Calculated properties

With PBEsol on r2SCAN+rVV10 geometries, we obtain for a zero-bias junction of FE ZrO<sub>2</sub>(001) (Pca2_1) with Ti-terminated TiN(111) on both sides (8 cation planes thick, rock-salt TiN strained to fit the film, abrupt single-domain model, polarization counted from cubic fluorite, with 1/2 O added for each outermost cation at its top interface, polarized toward the top interface) (remark: the same calculation in HSE06 missed its lab check) a conduction-band offset from the electrode Fermi level (P away from the interface) of 0.77 eV, an n-type Schottky barrier with polarisation pointing towards the interface of 0.31 eV, a hole Schottky barrier height with polarization pointing away from the interface of 3.08 eV and a hole injection barrier at the electrode to which the polarization points of 3.54 eV. With spin-polarized r2SCAN+rVV10 on geometries relaxed without spin, we obtain for a shorted capacitor of monoclinic (P21/c) ZrO<sub>2</sub> (001) between O-ended RuO<sub>2</sub>(100) electrodes (8 cation planes thick, clamped to the polar phase's lattice, twofold axis a along the polar phase's long axis, rutile RuO2 strained to fit the film, abrupt single-domain model) (remark: the same calculation in HSE06 missed its lab check; an electrode reconstructed) a Φ<sub>Bn</sub> averaged over both interfaces of 2.52 eV and a hole barrier height averaged over both interfaces of 1.67 eV.